Computed values

Task: estimate the HSE06 ΔSCF on r2SCAN+rVV10 geometries result for a surface Zn atom (bonded to H and 3 O; 1.4 Å below the adsorbate-free surface's top heavy atom) beside reacted B2H6 (rearranged) on hydroxylated w-ZnO(0001) with a bridging OH coverage of 5.6 nm⁻² (θ = 0.92 nm⁻²) (remark: its lab check passed, but had no case like this; the slab has an unscreened polarization field; the slab's own field lowers the top's lines by roughly 0.2 eV against the substrate's; other products may be lower).
Answer: binding energy offset of the zinc 2p3/2 photoemission peak from the substrate's own peak 0.49 eV